Calculated properties

Within MACE-MPA-0 (machine-learned potential), CdHg4Se2Te3 (space group R3m) is found to have a ΔH$_f$ of -0.25 eV per atom.